First-principles data

## MoPt4 (space group I4/mmm)
PBEsol results
theoretical energy gap: 0.00 eV